{"formula": "4H-SiC", "sg": "P6_3mc, #186", "case": "P–H defect pair (P_C–H_i), polytype: 4H, defect charge: +1, total spin: 1/2, C site: hexagonal, approx. defect point group: Cs", "xc": "r2SCAN on HSE06 geometries", "remark": "this charge is never the stable one", "net unpaired spin on all carbon atoms combined [electrons]": 0.25, "net unpaired spin on all hydrogen atoms combined [electrons]": 0.36, "net unpaired spin on all phosphorus atoms combined [electrons]": 0.10, "net unpaired spin on all silicon atoms combined [electrons]": 0.28}